First-principles data

With r2SCAN, we obtain for cleavage fracture on a (111) plane decorated with Se_Cu substitutional defects in cubic copper (Fm-3m, #225) (Se areal density 4.52 nm⁻², i.e. 1 per 4 in-plane primitive cells, uncharged cell, interlayer spacing 2.06 Å at the cut) (remark: this method missed its lab check) a change in relaxed work of separation per Se atom (bulk-to-surface segregation energy, negative if embrittling) of -1.94 eV and a relative change in relaxed cleavage energy compared with the pristine crystal of -44.8 %.
With RPBE on rescaled r2SCAN geometries, we obtain for cleavage fracture on a (111) plane decorated with Se_Al substitutional defects in cubic aluminum (Fm-3m, #225) (Se areal density 3.63 nm⁻², i.e. 1 per 4 in-plane primitive cells, uncharged cell, interlayer spacing 2.30 Å at the cut) (remark: the same calculation in r2SCAN missed its lab check) a change in relaxed work of separation per Se atom (bulk-to-surface segregation energy, negative if embrittling) of -1.70 eV and a relative change in relaxed cleavage energy compared with the pristine crystal of -62.8 %.